DFT results

rhombohedral ordered Cd0.4Mg0.6S0.6Se0.4 (R3m, rhombohedral) was studied in PET-MAD-S 1.6 (machine-learned potential) (remark: without LO-TO splitting), where its highest zone-center phonon equals 374 cm-1.